Calculated properties

Q: What does r2SCAN on r2SCAN+rVV10 geometries give for an O atom (in a molecule with no bond to the surface; bonded to C and Si; accepting an H bond from O; one of 2 alike) of intact adsorbed Si(nPr)(OMe)3 on amorphous SiO2 with 4.1 OH per nm² (coverage 0.69 per nm²) (remark: one small patch, and a learned potential made the glass; the surface is metastable, as it has a lower form)?
A: The ground-state Bader charge of O is -1.39 e, the Bader charge on O in the core-hole state, including the charge of the hole is -0.79 e, the change in adsorbate Bader electron population from the ground state to the core-hole state (overestimates electron transfer) is 0.08 and the initial-state O 1s CLS range over like atoms (max − min) is 0.06 eV.